r2SCAN meta-GGA gives Ti3GeC in Cmcm an electrons per atom (filled shells, Ti 3d) of 2.9, a band centre from the Fermi level (filled shells, Ti 3d) of -2.01 eV, an electrons per atom (filled shells, Ge 4s) of 1.4, a band centre from the Fermi level (filled shells, Ge 4s) of -9.13 eV, an electrons per atom (filled shells, Ge 4p) of 3.2 and a band centre from the Fermi level (filled shells, Ge 4p) of -3.04 eV.